First-principles data

Crystal & Symmetry & System & Functional & Remark & Nuclear quadrupole coupling constant for niobium-93 [MHz] \\
\hline
monoclinic HfO$_2$ & P2$_1$/c, monoclinic & $\mathrm{Nb_{Hf}}$–$\mathrm{Ba_{Hf}}$ center, charge -2, spin 1/2, about C1 symmetry, nucleus: Nb with 7 O at 1.92 to 2.38 Å, part of the defect and with the most spin & PBEsol on HSE06 geometries & not checked against measurements & -93.0 \\